Simulation summary

BiRuO4 (P1, #1) by hybrid DFT (HSE06) → calculated least direct gap 1.79 eV, density 8.23 g/cm³, energy above competing phases 25 meV/atom
CuTiTaO5 (P2_1/c, #14) by hybrid DFT (HSE06) → calculated least direct gap 2.63 eV